According to r²SCAN, BaO$_6$SnSrTi (Pmm2, #25) (remark: doubtful: it includes the strain energy of another functional's geometry) has a formation energy of -3.0 eV per atom.
According to GGA-PBEsol, NaAgRe$_2$O$_8$ (sodium silver rhenium oxide) (I$\bar{4}$, #82) has a formation energy of -1.5 eV per atom.
According to DFT-LDA, MgCd$_3$Pb$_2$O$_8$ (magnesium cadmium lead oxide) (R$\bar{3}$m, #166) has a formation energy of -1.5 eV per atom.
According to DFT-LDA, GST124 (GeSb$_2$Te$_4$) (R3m, #160) (remark: doubtful: it includes the strain energy of another functional's geometry) has a formation energy of -0.1 eV per atom. When GeSb2Te4 (layered tetradymite-like, R-3m) is measured, the formation enthalpy is -0.1172 eV/atom (298 K, silver-saturated, extrapolated from 455-505 K, EMF of galvanic cells).
According to PET-OMAD-S (machine-learned potential), an ultrathin sheet of TlIn$_2$I$_3$ (thallium indium iodide) has a formation energy of -0.5 eV per atom.
According to SCAN, ordered Sn$_{0.25}$Si$_{0.75}$ (P3m1, #156) (remark: doubtful: it includes the strain energy of another functional's geometry) has a formation energy of 0.2 eV per atom.
At the SevenNet-l3i5 (machine-learned potential) level, MgZnRh$_4$O$_8$ (magnesium zinc rhodium oxide) (F$\bar{4}$3m, #216) shows a formation energy of -1.1 eV per atom.
At the GGA-PBEsol level, A15 Nb3Ga (Pm-3n) shows a formation energy of -0.2 eV per atom.
At the PET-OMat-S (machine-learned potential) level, an ultrathin sheet of BiSbSeTe$_2$ shows a formation energy of -0.2 eV per atom.
According to GGA-PBEsol, the Ir-Cu-Al compound IrCuAl$_2$ (Cmme, #67) (remark: doubtful: it includes the strain energy of another functional's geometry) has a formation energy of -0.7 eV per atom.
At the r²SCAN level, TaWN2 (Imm2) shows a formation energy of -0.8 eV per atom.
At the PW91 level, CdIn2Se4 (Aem2) shows a formation energy of -0.6 eV per atom.
At the SevenNet-l3i5 (machine-learned potential) level, an ultrathin sheet of Nb$_5$S$_8$ (niobium sulfide) (C2/m, #12) (1-layer) (remark: doubtful: it includes the strain energy of another functional's geometry) shows a formation energy of -1.1 eV per atom.
At the PBE+D3(BJ) level, cubic gallium phosphide shows a formation energy of -0.4 eV per atom. Experiment gives GaP (F-43m) a formation enthalpy of -0.54 eV/atom (sphalerite, 298 K, from cell with black phosphorus, emf).
According to MACE-MPA-0 (machine-learned potential), NbO$_{12}$SnSr$_4$Ti$_2$ (I4/mmm, #139) has a formation energy of -3.0 eV per atom.
At the GGA-PBE level, GaSSeTl (Fmmm, #69) shows a formation energy of -0.6 eV per atom.
According to MACE-MPA-0 (machine-learned potential), As$_2$Ge$_2$O (Cmc2$_1$, #36) has a formation energy of -0.4 eV per atom.
According to GGA-PBEsol, NbO$_8$ScTaY (P2, #3) has a formation energy of -3.3 eV per atom.
At the LAK level, PbHfSi3O9 (P-6c2) (remark: doubtful: it includes the strain energy of another functional's geometry) shows a formation energy of -3.1 eV per atom.
At the PET-OMAD-S (machine-learned potential) level, Au3InGa2Sb2 (Pmm2) shows a formation energy of 0.0 eV per atom.
According to r²SCAN, the Pt-Ni-Zn compound PtNiZn$_2$ (Pmmm, #47) (remark: doubtful: it includes the strain energy of another functional's geometry) has a formation energy of -0.4 eV per atom.
According to PET-OMAD-S (machine-learned potential), CSi$_3$ (P3m1, #156) has a formation energy of 0.2 eV per atom.
According to GGA-PBE, Sr-122 (SrFe$_2$As$_2$) (I4/mmm, #139) (remark: doubtful) has a formation energy of -0.5 eV per atom.
At the RPBE level, CdS$_3$SeZn$_3$ (Amm2, #38) (remark: doubtful: it includes the strain energy of another functional's geometry) shows a formation energy of -0.7 eV per atom.